{"compound": "Si1 Ta1 Zr1", "space_group": "#129", "method": "HSE06 hybrid DFT", "N(E) within ~0.4 eV of EF [states/eV per atom]": 0.349, "highest zone-center phonon frequency of the computed cell [cm-1]": 361.1}